Computed values

rutile (titanium dioxide), H_i–H_i pair, charge 0, spin 1, about C1 symmetry, nucleus: Ti with 6 O at 1.99 to 2.04 Å, 7.49 Å from the atom with the most spin | HSE06 (remark: not checked against measurements) | ⁴⁷Ti quadrupolar coupling constant 30.5 MHz | EFG asymmetry parameter η 0.10
ferroelectric Pca2_1 Hf0.5Zr0.5O2(001) film sandwiched between Ti-terminated TiN(111) electrodes under short-circuit conditions, 8 cation planes thick, ordered alloy, rock-salt TiN strained to fit the film, abrupt single-domain model, polarization counted from cubic fluorite, with Mo in place of the metal of the electrode's first plane at its top interface | LDA on r2SCAN+rVV10 geometries (remark: not checked against measurements; such voltages were far off in lab checks, mostly with the wrong sign) | built-in potential Vbi (n-type Schottky barrier at the top electrode minus that at the bottom, at D = 0) 0.83 V
amorphous Ga-Zn-O with Ga:Zn = 5:1, O atom (of a hydroxyl; neighbours Ga at 1.92 Å (which has 4 O), Ga at 1.95 Å (5 O); H at 0.993 Å; 0.99 Å from the defect) at interstitial H (charge +1; as a hydroxyl; nearest metals Ga at 2.3 Å, Ga at 2.4 Å, Ga at 2.7 Å, Ga at 2.9 Å and Ga at 3.0 Å), 1 eV broadening, energies calibrated against the measured ZnO peak | r2SCAN with a full core hole (remark: such values missed their lab check; a learned potential made the glass) | O K-edge absorption onset at a cross section of 0.25 Mb 534.15 eV | centre of gravity of the oxygen K-edge X-ray absorption spectrum over 528–548 eV 539.58 eV | energy position of peak 1 of 2 in the O K-edge X-ray absorption near-edge structure 535.8 eV | absorption peak position E_peak at the O K edge (peak 2 of 2) 538.4 eV
a-In–Ga–Zn–O with cation ratio In:Ga:Zn = 1:4:1, O atom (neighbours Ga at 1.87 Å (which has 4 O), Ga at 1.92 Å (4 O), Ga at 2.12 Å (5 O); 3.95 Å from the defect) at an O vacancy (charge +2; the missing O was bonded to 1 In and 2 Ga; nearest metals Ga at 2.4 Å, In at 2.5 Å, Ga at 2.9 Å, Ga at 2.9 Å and Ga at 3.3 Å), 1 eV broadening, energies calibrated against the measured ZnO peak | r2SCAN with half a core hole (remark: such values missed their lab check; a learned potential made the glass) | O K-edge absorption onset at a cross section of 0.25 Mb 531.80 eV | centre of gravity of the oxygen K-edge X-ray absorption spectrum over 528–548 eV 538.99 eV | energy position of peak 1 of 3 in the O K-edge X-ray absorption near-edge structure 535.0 eV | absorption peak position E_peak at the O K edge (peak 2 of 3) 538.1 eV | energy of the 3rd of 3 peaks in the O K-edge XAS spectrum 541.1 eV
α-aluminum oxide, point defect Ir_i, charge -2, spin 1/2, about C1 symmetry, nucleus: Al with 4 O at 1.76 to 1.90 Å and 1 Ir at 2.25 Å, 2.25 Å from the atom with the most spin | HSE06 (remark: a lower, rearranged state exists; the isotropic part lacks core polarization) | ²⁷Al Fermi contact coupling A_iso -6.76 MHz | ²⁷Al anisotropic hyperfine constant b (A∥ = a + 2b) 1.20 MHz
amorphous In-Ga-O with In:Ga = 1:1, O atom (neighbours Ga at 1.82 Å (which has 4 O), Ga at 2.00 Å (4 O), In at 2.16 Å (6 O), In at 2.31 Å (6 O); 2.33 Å from the defect) at an O vacancy holding one H (charge +1; as H on metal; the missing O was bonded to 1 In and 2 Ga; nearest metals Ga at 1.9 Å, In at 2.2 Å, Ga at 2.4 Å, Ga at 2.9 Å and Ga at 3.5 Å) | LAK ΔSCF on r2SCAN geometries (remark: not checked against measurements; a learned potential made the glass; without the cell's charged background, about 0.2 eV higher per unit of positive charge) | O 1s XPS binding energy shift vs. the mean over O atoms in the defect-free film 0.69 eV
m-zirconium dioxide, point defect S_O, charge -1, spin 1/2, on the O site with 3 Zr at a mean 2.09 Å, about C1 symmetry, nucleus: Zr with 7 O at 2.06 to 2.30 Å, 5.63 Å from the atom with the most spin | HSE06 (remark: not checked against measurements) | CQ(⁹¹Zr) -25.2 MHz | EFG asymmetry parameter η 0.31
low quartz (silica), S_O–S_O pair, charge +1, spin 1/2, about C2 symmetry, nucleus: O with 2 Si at 1.61 to 1.62 Å, 3.38 Å from the atom with the most spin, mean of 2 alike | HSE06 | isotropic part of the ¹⁷O hyperfine tensor -2.70 MHz | A_dip(¹⁷O) (A∥ = A_iso + 2A_dip) -0.74 MHz | CQ(¹⁷O) -5.37 MHz | EFG asymmetry parameter η 0.26 | Voronoi spin population of the atom 0.007 electrons | spin-up minus spin-down p occupation in the atom's PAW sphere 0.003 electrons
bare, unpassivated (110) RuAl, surface Ru atom (bonded to 6 Al and 4 Ru, and to 2 C of the adsorbate; 0.2 Å above the adsorbate-free surface's top heavy atom; one of 2 alike) beside intact adsorbed phenol, at a coverage of 1.00/nm² | r2SCAN on r2SCAN+rVV10 geometries | net Bader charge of the ruthenium atom in the ground state -1.42 e | QTAIM charge of Ru in the presence of the core hole, including the hole's charge -1.33 e | spread of the Ru 3d5/2 initial-state shifts across like atoms (highest minus lowest) 0.06 eV
seventh transition state in the aqueous cleavage of the Si-N bond of Si(OSiH3)(NH2)2-NHSiH3 (a cluster model of silicon oxynitride) by H3PO4 with H3O⁺, 3 further explicit waters, etchant at 1 mol/L, its parts already together, associative path; at this point: Si-N breaks | B3LYP-D4/C-PCM | internuclear distance of the scissile Si–N bond to the leaving group 2.924 Å | modulus of the imaginary frequency ωi 73 cm-1
wurtzite aluminum nitride (P6_3mc, #186), v_Al–C_N pair, net magnetization 0 μB (q = 0), 1 μB (q = -1), metastable geometry for q = -1 | HISS (remark: it has rearranged away from the named sites; one charge is never the lowest (negative U); the same atoms are lower as another defect; such values missed their lab check) | PL band width W(0 K) for electron capture by the 0 state 0.65 eV | emission linewidth at 0 K for hole capture by the -1 charge state 0.68 eV
bixbyite In2O3 (Ia-3), Mo on In's site next to N on O's site, charge +1, spin 1/2, on the In site with 6 O at a mean 2.19 Å, about C1 symmetry, nucleus: In with 6 O at 2.17 to 2.25 Å, 3.44 Å from the atom with the most spin | DD-PBE0 on HSE06 geometries | e²Qq/h of ¹¹⁵In 175 MHz | Voronoi spin population of the atom 0.002 electrons
Si dangling bond (backed by two N and one O) with added O near the interface of Si4O5N2 on Si(001), d_int = 4.1 Å (in a-Si4O5N2, from interface #1) | r2SCAN (remark: one site in one model; shallow levels aren't counted; a lower structure may be missing; the passivant also bonds to other atoms; its rebonding leaves an atom further out short of a bond) | most stable defect charge state with the Fermi energy at the top of the silicon valence band 0.00 e | defect charge state with the Fermi level at the Si conduction band edge -1 e
germanium-I, Si_Ge–N_Ge pair, at the measured lattice, charge -1, Cs symmetry, local vibrational mode: the 3rd highest of 5, mainly a stretch of Ge-Si | r2SCAN | harmonic frequency ω 374 cm-1 | harmonic wavenumber for a supercell of 64 lattice sites with single-k-point sampling 382 cm-1 | harmonic wavenumber for ²⁸Si → ³⁰Si isotopic substitution at the Si atom of the defect 364 cm-1
trimolybdenum silicide (Mo3Si) (Pm-3n, #223), freestanding NW (wire axis ∥ [111], D = 0.59 nm), longitudinal transport at 300 K, one 16-atom Mo12Si4 unit per period | PBEsol + non-self-consistent spin-orbit coupling on rescaled r2SCAN geometries (remark: not checked against measurements; functionals differ widely on its moments) | ballistic electrical conductance for a chemical potential shift of -0.2 eV 0.759 G₀ | ballistic electrical conductance for a chemical potential shift of -0.1 eV 0.407 G₀ | ballistic electrical conductance for a chemical potential shift of +0.1 eV 0.578 G₀ | ballistic electrical conductance for a chemical potential shift of +0.2 eV 0.458 G₀
tetragonal STO (I4/mcm, #140), point defect Re_Ti, spin state with total moment 1 μB for defect charge +2 and 2 μB for defect charge +1 | HISS (remark: depends on the cell's size; may include a distortion of the host itself; such values missed their lab check) | emission linewidth at 0 K for hole capture by the +1 charge state 0.61 eV
SiH3CH3(a) → SiH2CH3(a) + H(a) on Si-terminated NbSi2(10-12) predosed to a coverage of 6.5 Br atoms/nm², 1.53 nm² of surface per periodic cell | rev-vdW-DF2 (remark: this method missed its lab check on clean surfaces' barriers; the surface itself rearranges; it binds differently on the clean surface) | ΔΔE_TS (covered − clean, each vs. gas phase) 1.19 eV
SrZrO3 perovskite (2 Gd_Sr + 1 Sr vacancy per 8 f.u.), Pm-symmetry configuration, lowest in energy of those found, stress σ = 0 | r2SCAN+rVV10 (remark: not checked against measurements) | ECoN(Gd) 7.7 | Δr_max(Gd) from the ideal site 0.39 Å | average bond length dav of Zr 2.096 Å | smallest nearest-neighbor distance around Zr 2.025 Å | ECoN(Zr) 5.9 | Δr_max(Zr) from the ideal site 0.10 Å
WSi2 (I4/mmm), free-standing 4.09 nm thick (110) film, 18 atomic layers, 300 K, current along [1-1-1] | r2SCAN (remark: not checked against measurements) | width-normalised Sharvin conductance GSh/W 10.9 G₀/nm | area-specific ballistic conductance G_bal/A 0.207 ×10¹⁵ S/m² | bulk-normalized ballistic conductance per area 1.36 | conductivity normalised by its bulk value at the same constant τ 0.841
baddeleyite-type hafnia, point defect Nb_Hf, charge 0, spin 1/2, about C1 symmetry, nucleus: Nb with 7 O at 2.00 to 2.26 Å, part of the defect and with the most spin | HSE06 (remark: transition-metal guests' couplings missed their lab check; much of the isotropic part may be the PAW potential's error; the PAW potential put a test molecule's isotropic part far off; the orbital term is left out, and may be large) | ⁹³Nb isotropic hyperfine coupling constant -251 MHz
amorphous In-Ga-O with In:Ga = 1:5, Ga atom (bonded to 4 O; 3.25 Å from the defect) at an O vacancy holding two H (charge 0; as two H on metals; the missing O was bonded to 3 Ga; nearest metals Ga at 1.9 Å, Ga at 1.9 Å, Ga at 2.1 Å, Ga at 3.1 Å and Ga at 3.6 Å) | LAK on r2SCAN geometries (remark: such values missed their lab check; a learned potential made the glass) | quadrupole interaction constant C_Q of the ⁷¹Ga nucleus -16.8 MHz
CH3CH(CH3)OH* → CH3CH(CH3)O* + H* on EtCp-precovered Mo(110) (2.3 EtCp/nm²), 1.75 nm² of surface per periodic cell | optB88-vdW//rev-vdW-DF2 (remark: the same calculation in rev-vdW-DF2 missed its lab check on clean surfaces' barriers) | activation energy from the adsorbed reactant 0.32 eV
bilayer of a-HfO2 on top of a-InGaZn4O7, O atom (bonded to 3 Zn at 1.98 to 2.01 Å and 1 In at 2.22 Å; 3.4 Å from the defect's centre; 3.3 Å into the amorphous InGaZn4O7 from the interface) at an O vacancy with added N (charge -1; 0.9 Å into the amorphous InGaZn4O7 from the interface) in a stack | r2SCAN ΔSCF on HSE06 geometries (remark: atoms' shifts narrowly missed their lab check; one small model of the interface) | O 1s XPS peak shift toward higher binding energy from the average position inside the amorphous InGaZn4O7 before the defect is introduced -0.24 eV
zinc-blende GaAs (F-43m), N on As's site next to interstitial H, charge 0, spin 1/2, about C3v symmetry, nucleus: Ga with 4 As at 2.44 to 2.45 Å, 3.9 Å from the atom with the most spin, mean of 3 alike | r2SCAN on HSE06 geometries (remark: the isotropic part lacks core polarization; in a test radical the isotropic part was over 25% off the all-electron value) | isotropic hf interaction constant a of ⁶⁹Ga 126 MHz | b(⁶⁹Ga) (axial hf term, A∥ = a + 2b) 6.06 MHz